First-principles data

Q: What does PBE0-D3(BJ)//ωB97X-D3(BJ) give for gaseous CoF(iPr-amd)⁺ (quintet, cation of: (N,N'-diisopropylacetamidinato)fluorocobalt) (remark: the triplet is spin-contaminated, so the true gap may differ much; a ground state's spin is unsure)?
A: The electronic energy of the triplet relative to the quintet is 0.07 eV.

Q: What does PBE0-D3(BJ)//ωB97X-D3(BJ) give for gaseous VCpF⁻ (quintet, anion of: (cyclopentadienyl)fluorovanadium) (remark: the triplet is spin-contaminated, so the true gap may differ much; a ground state's spin is unsure; the ion is at best metastable)?
A: The electronic energy of the triplet relative to the quintet is 0.06 eV.